Calculated properties

When a Hg substitutional on Al in AlGaSb2 in I-42d, #122 (substitution level 1/10) is calculated with GAM, the calculated widest DOS gap near the Fermi level E_F is 0.610 eV and the calculated energy gap between occupied and unoccupied states is 0.000 eV.

We ran HSE06 hybrid DFT on a neutral Al-on-P antisite defect (site 7 of 8) in Al5Ga3P8 in R3m, #160 (48-atom supercell) and found that its calculated widest DOS gap near the Fermi level E_F is 0.686 eV and its calculated energy gap between occupied and unoccupied states is 0.000 eV.

We ran B3LYP on a P substitutional on S (site 3 of 4) in AgRb2AsS4 in P-1, #2 (substitution level 1/16) and found that its calculated widest DOS gap near the Fermi level E_F is 1.638 eV, its calculated energy gap between occupied and unoccupied states is 1.638 eV, its total spin magnetic moment of the cell is 1 Bohr magnetons and its highest spin magnetic moment among all atomic sites is 0.281 Bohr magnetons.

We ran HSE06 hybrid DFT on a Cd substitutional on Zn in In2ZnSiO6 in R-3, #148 (substitution level 1/4) and found that its calculated widest DOS gap near the Fermi level E_F is 3.204 eV and its calculated energy gap between occupied and unoccupied states is 3.204 eV.

When a Tl substitutional on K in CuKO in I4/mmm, #139 (substitution level 1/12) is calculated with B1WC, the calculated widest DOS gap near the Fermi level E_F is 2.779 eV and the calculated energy gap between occupied and unoccupied states is 2.779 eV.

When GeSH2 in Cm is calculated with rVV10 (remark: doubtful: it relaxed to a cell whose proportions differ from the given one's by over 8%), the calculated widest DOS gap near the Fermi level E_F is 2.073 eV and the calculated energy gap between occupied and unoccupied states is 2.073 eV.

We ran PBE0+SOC on In5GaAs2Sb4 in P1 (remark: doubtful) and found that its calculated widest DOS gap near the Fermi level E_F is 0.821 eV and its calculated energy gap between occupied and unoccupied states is 0.821 eV.

When a Cs substitutional on K in HfK2H6 in P-62m, #189 (substitution level 1/12) is calculated with WC, the calculated widest DOS gap near the Fermi level E_F is 3.598 eV and the calculated energy gap between occupied and unoccupied states is 3.598 eV.

We ran evGW@r2SCAN on ZnCdMg4O6 in C2/m, #12 and found that its calculated widest DOS gap near the Fermi level E_F is 5.204 eV and its calculated energy gap between occupied and unoccupied states is 5.204 eV.

When a Br substitutional on S (site 1 of 5) in PtSn3S5Se3 in Pm, #6 (substitution level 1/10) is calculated with rev-vdW-DF2, the calculated widest DOS gap near the Fermi level E_F is 0.582 eV and the calculated energy gap between occupied and unoccupied states is 0.000 eV.

When a neutral Sn-on-Pb antisite (site 1 of 2) in Pb3SnS4 in Pmn21 (32-atom cell) is calculated with GW (G0W0@r2SCAN), the calculated widest DOS gap near the Fermi level E_F is 1.028 eV and the calculated energy gap between occupied and unoccupied states is 1.028 eV.

When a S substitutional on I (2-fold site) in a sheet of PdTeI2 (25% S substitution) is calculated with TASK, the calculated widest DOS gap near the Fermi level E_F is 0.695 eV and the calculated energy gap between occupied and unoccupied states is 0.000 eV.